Computed values

We ran hybrid DFT (HSE06) on the point defect Ag_Pd^× (6-fold site) in PdAgO2 [No. 12] (24-atom supercell, referenced to the pure elements) (remark: doubtful: it includes the strain energy of another functional's geometry) and found that its formation energy is 3.38 eV.
We ran r²SCAN+rVV10 on a sheet of Zr2S3Se [C2/m] (2 layers) and found that its electron affinity is 5.34 eV.
We ran BEEF-vdW on RuCoNi2 [No. 187] and found that its calculated band gap is 0.00 eV.
When Ti3V3Pt2 [No. 155] is calculated with hybrid DFT (HSE06), the volume is 14.5 Å³/atom.
We ran hybrid DFT (HSE06) on the point defect Co_Pd in Y3Pd2Sn3 [No. 157] (1/6 substitution) and found that its density of states within about 0.4 eV of the Fermi level is 0.379 states/eV per atom.
We ran DFT (r2SCAN) on Ir substituting for Cu in chalcopyrite CuInS2 [I-42d] (1 in 8) and found that its substitution energy is 2.91 eV.
We ran DFT (PBEsol) on Ba2CdP2 [Cmc21] and found that its volume is 29.5 Å³/atom.
We ran optB88-vdW on the (11-20) TaWCN surface [No. 187] (film 5.8 angstroms in thickness) and found that its density of states within about 0.2 eV of the Fermi level is 0.600 states/eV per atom.
We ran r²SCAN+rVV10 on PtSiS3 [No. 12] and found that its volume is 20.8 Å³/atom.
When the point defect As_In (6-fold site) in Pd2In3 [No. 164] (1/18 substitution) is calculated with DFT (r2SCAN), the density of states within about 0.4 eV of the Fermi level is 0.301 states/eV per atom.
We ran DFT (r2SCAN) on the (11-20) Nb4GaC2P surface [No. 187] (film 4.8 angstroms in thickness) and found that its density of states within about 0.2 eV of the Fermi level is 0.560 states/eV per atom.
We ran PET-OMAD-S (machine-learned potential) on the (001) Pt4Ag surface [No. 12] (film 6.0 angstroms in thickness) and found that its surface energy is 2.00 J/m2.
When GeTiSe3 [No. 148] is calculated with DFT (LDA) (remark: doubtful: it includes the strain energy of another functional's geometry), the formation energy is -0.67 eV/atom.
When TlIn5S6 [No. 11] is calculated with DFT (r2SCAN), the lattice constant a is 8.847 Å, the lattice constant b is 3.946 Å and the lattice constant c is 17.75 Å.
We ran DFT (r2SCAN) on a neutral Mn-on-Pt antisite in MnPtCu2 [P4/mmm] (32-atom cell, from the pure elements) and found that its formation energy is 1.53 eV.
We ran TASK on a 2D slab of ordered In0.5Ga0.5Se0.5Te0.5 [No. 156] (3L) (remark: doubtful) and found that its ionization potential is 5.51 eV.
We ran DFT (PBEsol) on the (001) surface of MgPd2Ag6 [C2/m] (18.0 Å film) (remark: doubtful) and found that its density of states within about 0.2 eV of the Fermi level is 0.258 states/eV per atom.
We ran DFT (r2SCAN) on the (11-20) surface of La3ZnN [R-3c] (10.6 Å film) and found that its mean distance to the nearest neighbour is 2.599 Å, its distance between the film's outermost nuclei is 9.548 Å and its shortest distance between two atoms is 2.293 Å.
When the (11-20) surface of RhCu2Al3 [P-3m1] (8.4 Å film) is calculated with DFT (r2SCAN), the work function is 4.71 eV.
When CuBi2S4 [C2/m] is calculated with MACE-MPA-0 (machine-learned potential), the formation energy is -0.27 eV/atom.
We ran r²SCAN+SOC on the point defect Sc_Rh in B2 RhAl [No. 221] (1/16 substitution) and found that its density of states within about 0.4 eV of the Fermi level is 0.338 states/eV per atom.
When the (100) ordered Mg0.5Zn0.5O surface [No. 33] (film 8.5 angstroms in thickness) is calculated with DFT (PBEsol), the electron affinity is 3.64 eV.
We ran PET-OMat-S (machine-learned potential) on Zr3Ti3FeSe2 [P31m] and found that its bulk modulus is 120 GPa.
We ran EV93 on the (010) La2Ni2Ga surface [No. 15] (film 11.0 angstroms in thickness) and found that its work function is 2.57 eV.